compound & symmetry & case & method & remark & result \\
\hline
NiSnSb2 & R3m & - & TPSS & - & D(E) averaged from about 0.4 eV below to about 0.4 eV above EF 0.620 states/eV per atom \\
WMoP₂As₂ & Cm & - & DFT-LDA & - & D(E) averaged from about 0.4 eV below to about 0.4 eV above EF 0.243 states/eV per atom \\
PtAu & P-6m2 & Li substituting for Au, 1 in 18 & GGA-PBEsol & - & D(E) averaged from about 0.4 eV below to about 0.4 eV above EF 0.570 states/eV per atom \\
Li2RhGa & F-43m & Pd substituting for Rh, 1 in 8 & GGA-PBE & - & D(E) averaged from about 0.4 eV below to about 0.4 eV above EF 0.344 states/eV per atom \\
HfSnTe₄ & P2/m & - & DFT-LDA & - & D(E) averaged from about 0.4 eV below to about 0.4 eV above EF 0.480 states/eV per atom \\
TaNbN2 & Cm & neutral Ta vacancy (3-fold site), 24-atom cell & GGA-PBEsol & - & D(E) averaged from about 0.4 eV below to about 0.4 eV above EF 0.263 states/eV per atom \\
PtPdSi & I-4m2 & neutral Pd antisite on the Si site, 24-atom cell & GGA-PBE & - & D(E) averaged from about 0.4 eV below to about 0.4 eV above EF 0.382 states/eV per atom \\
LaLuRh₆B₄ & P6/mmm & neutral B vacancy (site 2 of 2), 36-atom cell & GGA-PBE & - & D(E) averaged from about 0.4 eV below to about 0.4 eV above EF 0.402 states/eV per atom \\
TaVZr₂C₂N₂ & Pm & - & r²SCAN & - & D(E) averaged from about 0.4 eV below to about 0.4 eV above EF 0.432 states/eV per atom; spin polarisation of the electronic states near the Fermi level 13.49 %; largest on-site spin moment 0.745 Bohr magnetons \\
Hf3Ti3O & Cm & Zr substituting for Hf (site 2 of 2), 16.7% Zr & GGA-PBEsol & - & D(E) averaged from about 0.4 eV below to about 0.4 eV above EF 0.884 states/eV per atom \\
In₂PSb & R-3m & Sn-for-Sb substitution, 25% Sn & RPBE & - & D(E) averaged from about 0.4 eV below to about 0.4 eV above EF 0.425 states/eV per atom \\
Ac & Fm-3m & - & PBEsol+SOC & - & D(E) averaged from about 0.4 eV below to about 0.4 eV above EF 1.666 states/eV per atom \\
AuCuAl₄ & Cmme & Cd-for-Al substitution (next to 11 Al and 4 Cu), 3.12% Cd & r²SCAN & - & D(E) averaged from about 0.4 eV below to about 0.4 eV above EF 0.333 states/eV per atom \\
Hf₄ZrN₅ & Cm & - & r²SCAN & - & D(E) averaged from about 0.4 eV below to about 0.4 eV above EF 0.299 states/eV per atom \\
palladium disulfide & Pbca & neutral native Pd interstitial, 24-atom cell & GGA-PBE & doubtful: the average over energy may be far from the value at the Fermi level itself, and can even change the other way & D(E) averaged from about 0.4 eV below to about 0.4 eV above EF 0.271 states/eV per atom \\
SnSi2Ge3 & P3m1 & P substituting for Ge (next to 3 Si and 1 Sn), 16.7% P & r²SCAN & doubtful: the average over energy may be far from the value at the Fermi level itself, and can even change the other way & D(E) averaged from about 0.4 eV below to about 0.4 eV above EF 0.144 states/eV per atom \\
Hf2Al3NbC6 & C2 & - & r²SCAN & - & D(E) averaged from about 0.4 eV below to about 0.4 eV above EF 0.387 states/eV per atom \\
Ga2NP & P3m1 & S substituting for N, under -2% of biaxial strain in the (0001) plane, 25% S & SCAN & - & D(E) averaged from about 0.4 eV below to about 0.4 eV above EF 0.114 states/eV per atom \\
HfMoN₂ & P-6m2 & vanadium-for-Mo substitution, 25% V & SCAN & - & D(E) averaged from about 0.4 eV below to about 0.4 eV above EF 0.511 states/eV per atom \\
NbSn2S3Se3 & P3m1 & - & rSCAN & - & D(E) averaged from about 0.4 eV below to about 0.4 eV above EF 0.219 states/eV per atom \\
Li₃Mg₃Hg₂ & P-6m2 & - & GGA-PBEsol & doubtful & D(E) averaged from about 0.4 eV below to about 0.4 eV above EF 0.341 states/eV per atom \\
ThPTe & P4/nmm & - & r²SCAN & - & D(E) averaged from about 0.4 eV below to about 0.4 eV above EF 0.235 states/eV per atom \\
Ba₃Al₂Si₂ & Immm & neutral Al vacancy, 35-atom cell & GGA-PBEsol & - & D(E) averaged from about 0.4 eV below to about 0.4 eV above EF 0.561 states/eV per atom \\
TaNbC₂ & P-6m2 & - & DFT-LDA & - & D(E) averaged from about 0.4 eV below to about 0.4 eV above EF 0.380 states/eV per atom \\